Computed values

[LAK on r²SCAN geometries] Ga2O3 with an amorphous structure, Ga atom (bonded to 4 O; 2.38 Å from the defect) at an O vacancy holding one H (charge -1; as H on metal; the missing O was bonded to 4 Ga; nearest metals Ga at 1.2 Å, Ga at 1.5 Å, Ga at 3.2 Å, Ga at 3.4 Å and Ga at 3.4 Å) (remark: such values missed their lab check; a learned potential made the glass; metals trap two of the electrons, and in HSE06 such forms are almost never as stable as charge +1): C_Q(⁷¹Ga) = 18.9 MHz
[HSE06 on r²SCAN geometries] low-density a-InGaZnO4 model with ρ = 4.75 g·cm⁻³, Ga atom (bonded to 4 O at 1.83 to 1.91 Å), quenched structure 7, no defects (remark: such values missed their lab check; a learned potential made the glass): C_Q(⁷¹Ga) = 18.7 MHz
[LAK on r²SCAN geometries] a-In–Ga–Zn–O with cation ratio In:Ga:Zn = 1:3:2, Ga atom (bonded to 5 O; 3.69 Å from the defect) at an O vacancy holding one H (charge +1; as H on metal; the missing O was bonded to 1 In, 1 Ga and 1 Zn; nearest metals Zn at 1.7 Å, Ga at 2.0 Å, In at 2.6 Å, Ga at 3.1 Å and Ga at 3.2 Å) (remark: such values missed their lab check; a learned potential made the glass): C_Q(⁷¹Ga) = -28.8 MHz